amorphous Al2SiO5 network, reaction Al-O + H2 → Al-H + H-O of one molecule with one Al-O bond, one typical site with d(Al–O) = 1.87 Å, CN(attacked Al) = 5 O, CN(leaving O) = 4 Al, ∠Al–O–Al = 84°, 123° and 138° to this bond
functional: transition-state theory on r2SCAN+rVV10
remark: not checked against measurements; a learned potential made the glass; no tunnelling or back reaction
log10 of the pre-exponential factor in s⁻¹ at 25 °C, including the zero-point contribution: 11.6
log10 of the pre-exponential factor in s⁻¹ at 400 °C, including the zero-point contribution: 12.0
log10 of the pre-exponential factor in s⁻¹ at 900 °C, including the zero-point contribution: 12.0

hydrogenated amorphous SiC with 42 atomic percent hydrogen (simulated as Si40C44H60), reaction Si-H + H2S → Si-SH + H2 of one molecule with one Si-H bond, r(Si–H) = 1.49 Å, one bond selected for low E_product, attacked Si CN = 1 (H) + 3 (C), leaving H CN = 1 (Si)
functional: transition-state theory on r2SCAN+rVV10
remark: not checked against measurements; the glass is a bond-switching model; no tunnelling or back reaction
log10 of the pre-exponential factor in s⁻¹ at 25 °C, including the zero-point contribution: 14.6
base-10 logarithm of the unimolecular rate constant in s⁻¹ for reaction of the pre-reactive complex at 400 °C: 3.7
log10 of the reaction rate per bond in s⁻¹ at 400 °C, in equilibrium with the gas at 1 bar: -9.9
log10 of the pre-exponential factor in s⁻¹ at 400 °C, including the zero-point contribution: 13.6
base-10 logarithm of the unimolecular rate constant in s⁻¹ for reaction of the pre-reactive complex at 900 °C: 7.6
log10 of the reaction rate per bond in s⁻¹ at 900 °C, in equilibrium with the gas at 1 bar: -3.4

amorphous WO3 network, reaction W-O + HBr → W-Br + H-O of one molecule with one W-O bond, at one 1.7 Å bond picked for a low transition state, with the attacked W bonded to 5 O, and the leaving O to 1 W
functional: transition-state theory on r2SCAN+rVV10
remark: not checked against measurements; a learned potential made the glass; its cells are open ones, with large voids; rough, as the saddle's unstable mode wasn't resolved; the attacked bond doesn't fully break; no tunnelling or back reaction
log10 of the pre-exponential factor in s⁻¹ at 25 °C, including the zero-point contribution: 12.5
log10 of the pre-exponential factor in s⁻¹ at 400 °C, including the zero-point contribution: 12.1
log10 of the pre-exponential factor in s⁻¹ at 900 °C, including the zero-point contribution: 11.9

amorphous Ta2O5 network, reaction Ta-O + H2S → Ta-SH + H-O of one molecule with one Ta-O bond, attack on the Ta of an TaO5 unit at one 2.01 Å bond chosen for a low saddle point, leaving O shared by 3 Ta at 100° and 141° to that bond
functional: transition-state theory on r2SCAN+rVV10
remark: not checked against measurements; a learned potential made the glass; rough, as the saddle's unstable mode wasn't resolved; the attacked bond doesn't fully break; the product is barely a minimum; no tunnelling or back reaction
log10 of the pre-exponential factor in s⁻¹ at 25 °C, including the zero-point contribution: 13.5
log10 of the pre-exponential factor in s⁻¹ at 400 °C, including the zero-point contribution: 12.9
log10 of the pre-exponential factor in s⁻¹ at 900 °C, including the zero-point contribution: 12.8